Computed values

Within r²SCAN+U, TaCrBiO6 [Cmm2] is found to have an electrons per atom (filled shells, Bi 6s) of 1.4, a band centre from the valence band top (filled shells, Bi 6s) of -8.87 eV, an electrons per atom (filled shells, Bi 6p) of 1.1, a band centre from the valence band top (filled shells, Bi 6p) of -5.31 eV, an electrons per atom (filled shells, Cr 3d) of 4.0 and a band centre from the valence band top (filled shells, Cr 3d) of -2.77 eV.
Within r2SCAN, GaAuCuMn [F-43m] is found to have an electrons per atom (filled shells, Ga 4s) of 1.4, a band centre from the Fermi level (filled shells, Ga 4s) of -7.28 eV, an electrons per atom (filled shells, Ga 4p) of 2.9 and a band centre from the Fermi level (filled shells, Ga 4p) of -3.92 eV.